Simulation summary

[r2SCAN meta-GGA] hexagonal Sc₂Ni₃Si (P6₃/mmc, #194): density = 5.98 g/cm³, formation energy with respect to competing phases = -37 meV atom⁻¹, cohesive energy of the solid = 5.18 eV/atom, DOS at the Fermi level = 0.45 per eV per atom
[DFT (PBEsol)] orthorhombic Zr₆Co₂C₅N (Pmmm, #47): mean atomic volume = 12.6 Å³/atom
[r2SCAN meta-GGA] trigonal SrLa (P-3, #147) (remark: the magnetic order is undecided): maximum local magnetic moment = 0.13 μB, magnetic polarization J = 0.03 T, Fermi-level spin polarization magnitude = 30 %
[r2SCAN meta-GGA] tetragonal MnCoNi₃Be₂Si (P-4m2, #115): mean atomic volume = 10.0 Å³/atom
[r2SCAN meta-GGA] orthorhombic Ti₂Si₅ (Fddd, #70): formation enthalpy = -0.30 eV/atom
[a photovoltaic cell's simulation (drift-diffusion, with HSE06's gap and AMSET on r2SCAN's bands)] tetragonal NaGaAl₂As₂Se₂ (P-4m2, #115), light: 520, lifetime: 1, gap: HSE06, bands: semilocal: power conversion efficiency under 520 nm laser illumination = 50.1 %, Voc under 520 nm laser irradiation = 1.58 V, short-circuit current per unit incident power under 520 nm laser illumination = 397 mA/W, FF under 520 nm laser irradiation = 80 %
[r2SCAN meta-GGA] hexagonal Mg₃MoN₄ (P-62m, #189): shear modulus μ = 105 GPa, Young's modulus = 258 GPa
[DFT (PBEsol)] Lu4FeCo3C4 (Pmmm): formation enthalpy = -0.35 eV/atom
[r2SCAN meta-GGA] monoclinic ZrTiO₄ (C2/m, #12), (001) slab: IP = 6.97 eV
[HSE06 hybrid DFT] Ga3RhO6 (R3): computed band gap Eg = 3.80 eV
[r2SCAN meta-GGA] cubic Ru₃Rh (Pm-3m, #221): K0 = 324 GPa
[r2SCAN+U] Cu2Th2O7 (Fd-3m): formation enthalpy = -2.31 eV/atom